Crystal & Symmetry & Method & Remark & net magnetization [Bohr magnetons per atom] \\
\hline
Pt3Sn2 & Cmcm & DFT (r2SCAN) & - & 0.00 \\
MgAg3In3 & R3m & DFT (r2SCAN) & - & 0.00 \\
Na$_{2}$O$_{6}$TeTi & R3 & hybrid DFT (HSE06) & - & 0.00 \\
CdLaO & P4/nmm & DFT (r2SCAN) & - & 0.00 \\
Be$_{7}$CdMg$_{8}$Te$_{16}$ & I$\bar{4}$ & HSEsol & - & 0.00 \\
Ca3SnV4(PO4)8 & Cm & hybrid DFT (HSE06) & the magnetic order is undecided & 0.00 \\
Ni$_{8}$V & I4/mmm & DFT (PBEsol) & the magnetic order is undecided & 0.15 \\
AlO$_{6}$Sb$_{3}$ & Cmc2$_{1}$ & DFT (r2SCAN) & - & 0.00 \\